formula	symmetry	theory	real part of the relative permittivity at 633 nm	absorptive part ε<sub>2</sub> of the complex permittivity for 633 nm light
Y3Au2Al7	Cmmm	r²SCAN	1.3	17